DFT results

ZnPdRuSc in Pmmm / DFT (r2SCAN) / absorption of a small sphere in water (400 to 700 nm): 12 μm²/μm³ / absorption of a small sphere in water (700 to 1350 nm): 5.1 μm²/μm³
Bi$_{4}$HfSc$_{3}$ in Cmmm / r2SCAN+rVV10 / absorption of a small sphere in water (400 to 700 nm): 11 μm²/μm³ / absorption of a small sphere in water (700 to 1350 nm): 5.1 μm²/μm³
antiperovskite TlY$_{3}$C / DFT (r2SCAN) / absorption of a small sphere in water (400 to 700 nm): 12 μm²/μm³ / absorption of a small sphere in water (700 to 1350 nm): 3.7 μm²/μm³
Zr$_{2}$Te$_{3}$ in C2/c / r2SCAN+rVV10 / absorption of a small sphere in water (400 to 700 nm): 16 μm²/μm³ / absorption of a small sphere in water (700 to 1350 nm): 11 μm²/μm³
AlYLa$_{2}$O in P4/mmm / DFT (r2SCAN) / absorption of a small sphere in water (400 to 700 nm): 21 μm²/μm³ / absorption of a small sphere in water (700 to 1350 nm): 4.5 μm²/μm³
YNi2Tl in Pmma / DFT (r2SCAN) / absorption of a small sphere in water (400 to 700 nm): 17 μm²/μm³ / absorption of a small sphere in water (700 to 1350 nm): 5.1 μm²/μm³
ScTeSe in Cmcm / r2SCAN+rVV10 / absorption of a small sphere in water (400 to 700 nm): 13 μm²/μm³ / absorption of a small sphere in water (700 to 1350 nm): 5.9 μm²/μm³
TiPtZn in P-62m / DFT (r2SCAN) / absorption of a small sphere in water (400 to 700 nm): 14 μm²/μm³ / absorption of a small sphere in water (700 to 1350 nm): 4.2 μm²/μm³
rock-salt titanium nitride / DFT (r2SCAN) / absorption of a small sphere in water (400 to 700 nm): 45 μm²/μm³ / absorption of a small sphere in water (700 to 1350 nm): 1.4 μm²/μm³
Ir$_{2}$Sr$_{3}$Sb$_{4}$ in C2/m / r2SCAN+rVV10 / absorption of a small sphere in water (400 to 700 nm): 18 μm²/μm³ / absorption of a small sphere in water (700 to 1350 nm): 6.1 μm²/μm³
Y$_{5}$Se$_{6}$ in C2/m / r2SCAN+rVV10 / absorption of a small sphere in water (400 to 700 nm): 11 μm²/μm³ / absorption of a small sphere in water (700 to 1350 nm): 31 μm²/μm³
V4AlSnC2 in P-6m2 / DFT (r2SCAN) / absorption of a small sphere in water (400 to 700 nm): 13 μm²/μm³ / absorption of a small sphere in water (700 to 1350 nm): 6.1 μm²/μm³
AuPdMgSc in F$\bar{4}$3m / DFT (r2SCAN) / absorption of a small sphere in water (400 to 700 nm): 34 μm²/μm³ / absorption of a small sphere in water (700 to 1350 nm): 2.5 μm²/μm³
YHfP2 in R-3m / DFT (r2SCAN) / absorption of a small sphere in water (400 to 700 nm): 13 μm²/μm³ / absorption of a small sphere in water (700 to 1350 nm): 15 μm²/μm³
PdTa$_{2}$Ti in P4mm / DFT (r2SCAN) / absorption of a small sphere in water (400 to 700 nm): 16 μm²/μm³ / absorption of a small sphere in water (700 to 1350 nm): 4.0 μm²/μm³
AlIr$_{2}$ZrLa in I$\bar{4}$m2 / DFT (r2SCAN) / absorption of a small sphere in water (400 to 700 nm): 13 μm²/μm³ / absorption of a small sphere in water (700 to 1350 nm): 6.4 μm²/μm³